## TiN in Fm-3m, brittle cleavage along a (100) sheet of Ta solutes occupying Ti lattice sites, Ta sheet, 2.79 per nm² or 1 per 4 primitive cells of the plane, charge-balanced cell, separation between atomic planes 2.12 Å apart, outermost atoms Ti and N on either side
PBEsol on rescaled r2SCAN geometries results
remark: not checked against measurements
change in the work of rigid separation from the pure host value, per tantalum atom: -0.07 eV
peak cohesive stress in unrelaxed cleavage, approximated by the stress at r2SCAN's peak-stress opening: 33.7 GPa
relative change in cohesive strength vs. the pure crystal (estimated at the r2SCAN peak-stress separation): 0.6 %

## Zn-Zr co-doped h-BN-like AlN (16.7% Zn, 16.7% Zr of cation sites), constrained to be planar, epitaxially strained to the (0001) plane of the wurtzite phase at -1% biaxial strain, single Al32Zn8Zr8N48 SQS
PBEsol results
remark: the same calculation in HSE06 missed its lab check
calculated VBM–CBM gap (counting any defect levels): 0.87 eV

## amorphous multicomponent oxide with In, Ga and Zn cations in a mole ratio of 1:1:2, nearest metal to an H on metal at an O vacancy holding two H (charge +2)
r2SCAN ΔSCF results
remark: not checked against measurements; a learned potential made the glass; without the cell's charged background, about 0.2 eV higher per unit of positive charge; some sites include a lasting rearrangement of the glass
mean shift in Zn 2p core-electron binding energy (ΔCEBE) across 6 sites where the atom is zinc, measured from that element's average in the defect-free film: 0.41 eV
lowest Zn 2p binding energy shift among 6 Zn sites with respect to the Zn average in the defect-free film: 0.01 eV
Zn 2p BE shift vs. the defect-free film's Zn mean (highest of 6 sites occupied by Zn): 0.59 eV

## initially clean Nb(110) after adsorption of 13.0 O atoms per nm², surface unit cell of 0.92 nm²
r2SCAN+rVV10 results
remark: from a provisional projection
average back-bond ICOHP to Nb before surface modification (bonds that stay intact, surface Nb that receives 1 added O): -1.86 eV
bond-averaged ICOHP for intact back bonds from surface Nb with 1 added O to neighboring Nb, after modification: -1.66 eV

## unsaturated bond on a Ga atom bonded to three As atoms, close to the interface of Al2O3 on In0.5Ga0.5As(110), 1.2 Å into the In0.5Ga0.5As from interface 1, the upper (110) face of In0.5Ga0.5As against Al2O3, total charge -1, reaction: Ga-H + H in a bond of the channel → bare Ga + H2
HSE06 results
remark: one path at one site in one model; the atom ends bonded to another, not bare; the bonds that change differ from those named; not checked against measurements
energy of the final state relative to the neutral dangling bond alone, H2 in the gas and an electron at the conduction edge of In0.5Ga0.5As: 0.56 eV

## clean GaN(10-10) surface, reaction Ga(CH3)3(g) → Ga(CH3)2* + CH3* (dissociative adsorption; Ga(CH3)2 goes to the N atom and CH3 to the In atom) at two bonded surface atoms (bare In and bare N), surface cell area 1.32 nm²
r2SCAN+rVV10 results
remark: not checked against measurements
ΔE_ads before reaction (negative if bound): -1.95 eV
reaction energy from separated reactants to product: -2.84 eV

## gas-phase ligand exchange between HfH3(CH3O) and SiH4 to form HfH4 and SiH3OCH3
CCSD(T)//ωB97X-D3(BJ) results
remark: not checked against measurements; the saddle lies below the separated products; its basis overbinds saddles with such heavy atoms, so the barrier is probably too low
enthalpy of the singlet transition state relative to the separated reactants at 298 K: 69.8 kJ mol⁻¹

## monoclinic HfO2 in P21/c, C on O's site next to Si on Hf's site, on the O site with 4 Hf neighbours at a mean 2.20 Å, net spin 1 μB at charge +1 and 0 μB at charge 0
HSE06 results
remark: it has rearranged away from the named sites; one charge is never the lowest (negative U); such values missed their lab check
Franck–Condon shift dFC in charge state +1, from the geometry of charge state 0: 1.22 eV
dimensionless Huang–Rhys coupling constant S for the defect relaxing in charge state +1 from its charge 0 geometry: 32
effective harmonic phonon energy of the q = +1 potential energy curve in the +1/0 configuration coordinate diagram: 33 meV
Franck–Condon shift dFC in charge state 0, from the geometry of charge state +1: 1.15 eV
dimensionless Huang–Rhys coupling constant S for the defect relaxing in charge state 0 from its charge +1 geometry: 32
effective harmonic phonon energy of the q = 0 potential energy curve in the +1/0 configuration coordinate diagram: 30 meV

## Mg and W co-doped wurtzite AlN (25% and 8.33% of cation sites, respectively), σ = 0, Al32Mg12W4N48 SQS (one configuration), homogeneous P reversal, wurtzite → h-BN-like → inverted wurtzite
HSE06 on r2SCAN+rVV10 geometries results
remark: an electronic state is unsure; a structure has almost no gap, so the k-mesh may be too coarse
calculated VBM–CBM gap (at the transition state): 0.40 eV

## amorphous In-Zn oxide (In:Zn = 1:5), In atom (bonded to 5 O; 3.59 Å from the defect) at an O vacancy (charge 0; the missing O was bonded to 4 Zn; nearest metals Zn at 1.6 Å, Zn at 1.7 Å, Zn at 1.8 Å, Zn at 2.0 Å and Zn at 3.4 Å)
HSE06 on r2SCAN geometries results
remark: such values missed their lab check, which had only other elements; a learned potential made the glass
C_Q (e²qQ/h) of ¹¹⁵In: -162 MHz

## Ir(111) with no preadsorbed species, band of the Si-Cl stretch of Cl bonded to Ir and Si (mixed with the bend of IrH bonded to 9 Ir and Si; symmetric Ir-Si stretch of SiH bonded to Cl and two Ir; the lower in wavenumber of 2 such; one mode per cell) at the reacting site before the step SiH2Cl* → SiH2* + Cl* (earlier: SiH2Cl2 dissociates at its bond to Cl), 1.0 nm² supercell
rev-vdW-DF2 results
remark: not checked against measurements; one H had left the Si atom beforehand, which the equation doesn't show
absolute IR intensity A per cell (E-field perpendicular to the surface): 0.0 km/mol

## fluorinated wurtzite ZnO(10-10) (F coverage 11.9 nm⁻²), surface Zn atom (bonded to 2 F and O, and to O of the adsorbate; 0.2 Å below the adsorbate-free surface's top heavy atom) beside intact adsorbed iPrOH, adsorption density 0.75 nm⁻²
r2SCAN ΔSCF on r2SCAN+rVV10 geometries results
remark: its lab check passed, but had no case like this; the surface is metastable, as it has a lower form; a bond of the surface opens
ΔEB(Zn 2p3/2) relative to the substrate line: 0.82 eV
initial-state contribution to the Zn 2p3/2 core-level shift relative to the substrate peak: -0.09 eV
core-hole screening contribution to the Zn 2p3/2 BE shift relative to the substrate signal: 0.91 eV

## Mn substituting for Mo at the (114)[1-10] symmetric tilt grain boundary in C11b MoSi2, substituting for Mo 2.6 Å from the boundary plane, one solute atom per 0.81 nm²
r2SCAN results
remark: not checked against measurements
E_seg relative to a substitutional site in bulk MoSi2 (negative if bound): -0.30 eV

## α-quartz SiO2, silicon-site magnesium next to a lithium interstitial defect, spin magnetic moments of 1 and 2 μB in charge states +2 and +1, respectively, metastable in charge state +1
HISS results
remark: it has rearranged away from the named sites; the same atoms are lower as another defect; a lower electronic state was found; one vibration describes it poorly; such barriers missed their lab check, and real ones can be far lower
classical hole capture barrier at charge +1 from the configuration coordinate diagram: 0.11 eV

## bare, unpassivated (001) surface of the C54 polymorph of TiSi2, W atom (in Cl3W; bonded to 3 Cl, and to 2 Si and 2 Ti of the surface) of reacted WCl6 (split into Cl3W (on Si and Ti) and 3 × Cl (on Ti)), adsorption density 0.64 nm⁻²
r2SCAN ΔSCF on r2SCAN+rVV10 geometries results
remark: its lab check passed, but had no case like this; the thin slab distorts; the surface is metastable, as it has a lower form; its calibration, in a metal, may not carry over; other products may be lower; less sure for a transition metal in a compound
binding energy of the W 4f7/2 photoemission line (zero at the Fermi level, calibrated using one measured line): 31.45 eV

## alpha-Al2O3, aluminum-site gallium next to a hydrogen interstitial defect, charge 0, spin 1/2, about C3 symmetry, nucleus: Al with 6 O at 1.85 to 1.98 Å, 3.67 Å from the atom with the most spin, mean of 3 alike, the higher in isotropic coupling's size of 2 such
r2SCAN on HSE06 geometries results
remark: this charge is never the stable one
²⁷Al CQ: 2.08 MHz
spin density integrated over the atom's Voronoi cell: 0.002 electrons